DFT results

Within PET-OMAD-S (machine-learned potential), Pd3Zn (Pm-3m, no. 221) (biaxially strained by +1.5% in the (001) plane, cell otherwise fixed) is found to have a lowest zone-center optical phonon frequency (negative if imaginary) of 126.0 cm⁻¹. Within GFN1-xTB (tight binding), Sn3Ge8Si (P3m1) is found to have a lowest zone-center optical phonon frequency (negative if imaginary) of 25.52 cm⁻¹. Within r²SCAN, BaMgAsCl (P4/nmm, no. 129) is found to have a lowest zone-center optical phonon frequency (negative if imaginary) of 51.28 cm⁻¹, a mean clamped-ion dielectric constant of 5.843, a polarization-averaged long-wavelength refractive index of 2.417 and an optical birefringence (extraordinary minus ordinary) of -0.273. Within HSE, Hf2GaB6 (P6/mmm, no. 191) is found to have a lowest zone-center optical phonon frequency (negative if imaginary) of 67.34 cm⁻¹. Within HSE, InAl2 (R-3m, no. 166) is found to have a lowest zone-center optical phonon frequency (negative if imaginary) of 145.2 cm⁻¹. Within MACE-MPA-0 (machine-learned potential), Ba2Fe2Rh2As3P (C2) is found to have a lowest zone-center optical phonon frequency (negative if imaginary) of 52.21 cm⁻¹. PdCuAsO (P4/nmm, no. 129) was studied in GGA-PBEsol, where its lowest zone-center optical phonon frequency (negative if imaginary) equals 29.12 cm⁻¹. Within PET-MAD-S 1.6 (machine-learned potential), ZnSc2ZrN4 (I-4) is found to have a lowest zone-center optical phonon frequency (negative if imaginary) of 167.4 cm⁻¹. Within GGA-PBEsol, Sc3In2Al2N7 (R-3m, no. 166) (biaxially strained by -2% in the (0001) plane) is found to have a lowest zone-center optical phonon frequency (negative if imaginary) of 76.68 cm⁻¹. Co2NiCu3Sn6 (R-3, no. 148) was studied in PET-OMAD-S (machine-learned potential), where its lowest zone-center optical phonon frequency (negative if imaginary) equals 80.31 cm⁻¹. Cu2InAuSn2 (P-4m2, no. 115) was studied in r²SCAN, where its lowest zone-center optical phonon frequency (negative if imaginary) equals 52.18 cm⁻¹. Within r²SCAN, Mg3HgZn4S8 (P3m1) is found to have a lowest zone-center optical phonon frequency (negative if imaginary) of 21.66 cm⁻¹, a κl,avg (300 K) of 4.619 W/m-K, a κ_lat ⊥ c at room temperature of 6.251 W/m-K and a directionally averaged lattice thermal conductivity at room temperature without isotope scattering of 4.823 W/m-K.